At the r2SCAN+rVV10 level, MoO2Cl2 adsorbed on a full inhibitor layer of methanesulfonic acid (bound by MeSO3H + NH2* → CH3SO3* + NH3; 3.4 per nm²), less one molecule per cell, on amorphous Si3N4 with 4.3 NH2 and 4.3 NH per nm² (1.16 nm² cell) (remark: not checked against measurements; one patch of a glass that a learned potential made; the slab has a lower form) shows a molecular E_ads, negative for exothermic adsorption of -1.04 eV.

At the optB88-vdW//r2SCAN+rVV10 level, aniline adsorbed on α-cristobalite SiO2(101) slab terminated with chlorine at 4.9 atoms/nm² (1.63 nm² of surface per supercell) (remark: not checked against measurements) shows a molecular E_ads, negative for exothermic adsorption of -0.54 eV.